First-principles data

formula & symmetry & system & theory & remark & net magnetization [μ_B/atom] & measured \\
\hline
Li$_5$Ni$_2$O$_2$F$_5$ & I4/mmm & - & PBE+U & - & 0.00 & - \\
HfCo$_2$NiSi$_4$ (hafnium cobalt nickel silicide) & Pm & on the lattice of HfCo2PdSi4 & r²SCAN & - & 0.10 & - \\
cubic Heusler Mn$_3$Ga & - & +3% uniaxial strain along [110] & GGA-PBEsol & - & 0.01 & Mn3Ga (cubic D0_3, Fm-3m): saturation moment per atom 0.133 μB (film, 300 K, on V-buffered MgO, possible atomic disorder) \\
Mg$_2$NiRhO$_5$ (magnesium nickel rhodium oxide) & Cc & - & r²SCAN & - & 0.33 & - \\
MnAs (manganese arsenide) & Pnma & - & DFT-LDA & - & 0.75 & MnAs (NiAs type, P63/mmc): saturation moment per atom 1.7 μB (0 K) \\
LiFeAl$_{10}$O$_{17}$ (lithium iron aluminum oxide) & R3m & - & r²SCAN & - & 0.17 & - \\
Hf3VCN3 & Amm2 & +4.5% shear strain between [010] and [001] & PBE+rVV10L & - & 0.12 & - \\
Ti2AlRuO6 & R3 & - & GGA-PBE & - & 0.10 & - \\
WMnB8 & P2/m & on the lattice of CrMnB8 & DFT-LDA & - & 0.04 & - \\
FeNbO$_4$ (iron niobium oxide) & Cmmm & spins ferromagnetic & DFT-LDA & - & 0.77 & - \\
CrAu$_4$ intermetallic & I4/m & +1% uniaxial strain along [100] & PW91 & - & 0.77 & - \\
MnCr$_2$S$_4$ (manganese chromium sulfide) & C2/m & - & r²SCAN & - & 0.14 & MnCr2S4 (spinel, Fd-3m): saturation moment per atom 0.181 μB (4.2 K, at 10 kOe) \\
CuCo$_3$PtNi$_3$ intermetallic & P$\bar{4}$m2 & - & vdW-DF-cx & - & 0.89 & - \\
WMn intermetallic & R$\bar{3}$m & - & GGA-PBE & not the ground state; doubtful & 0.58 & - \\
BiFeO$_3$ (bismuth iron oxide) & R3c & at 5 GPa & r2SCAN+rVV10 & - & 0.00 & BiFeO3 (perovskite): saturation moment per atom 0.01 μB (in a saturating field, 5 K, weak ferromagnetism of canted antiferromagnet, epitaxial film, SQUID magnetometry) \\
MnCuZn$_2$ intermetallic & P4/mmm & - & GGA-PBE & - & 0.69 & - \\
CsMnSnF$_7$ (cesium manganese tin fluoride) & Cmcm & - & r²SCAN & - & 0.00 & - \\
NiMo intermetallic & Pm$\bar{3}$m & on the lattice of NiFe & r²SCAN & - & 0.00 & - \\
W2CoSi & F-43m & - & GGA-PBE & - & 0.22 & - \\
Rb2MnTe2 & Ibam & at 8 GPa & WC & - & 1.00 & - \\
Re3Mn3Sn2 & Pm & - & DFT-LDA & - & 0.40 & - \\
La$_3$Ni$_{13}$B$_2$ (lanthanum nickel boride) & P6/mmm & - & GGA-PBE & - & 0.05 & - \\
HfZrCrN$_3$ (hafnium zirconium chromium nitride) & P3m1 & +0.75% uniaxial strain along [1-100] & r²SCAN & - & 0.00 & - \\
ReMo₂NbS₈ & P6̄m2, No. 187 & -2.25% biaxial strain in the (0001) plane & DFT-LDA & - & 0.00 & - \\
Fe3CoNi8 & P2/m & - & DFT-LDA & - & 1.20 & - \\
Ce$_2$YScO$_6$ (cerium yttrium scandium oxide) & P3m1 & - & LDA (VWN) & - & 0.20 & - \\
KVS$_2$ (potassium vanadium sulfide) & R3m & on the lattice of KVSe2 & GGA-PBEsol & - & 0.50 & - \\
HfNbTi2O8 & Cmm2 & +3% shear strain between [100] and [001] & HSE & - & 0.08 & - \\
LiTiV2O6 & Cm & - & PBE+U & - & 0.30 & - \\
MnFeBr$_6$ (manganese iron bromide) & R3 & - & DFT-LDA & - & 0.12 & - \\
BaPbFeBiO$_6$ & F$\bar{4}$3m & spins alternating (111) planes & r²SCAN & - & 0.00 & - \\
NbMn$_2$Ni intermetallic & R$\bar{3}$m & - & GGA-PBE & - & 0.99 & - \\